Simulation summary

Ni (Fm-3m), in shear on (111) along [1-10], other stresses relaxed by PBEsol -> magnetic moment (per 1-atom cell, at 0% shear strain) 0.62 μB, magnetic moment (per 1-atom cell, at 1.4% shear strain) 0.62 μB, magnetic moment (per 1-atom cell, at 3.5% shear strain) 0.62 μB, magnetic moment (per 1-atom cell, at 7% shear strain) 0.62 μB, magnetic moment (per 1-atom cell, at 10.5% shear strain) 0.62 μB, magnetic moment (per 1-atom cell, at 12.2% shear strain) 0.61 μB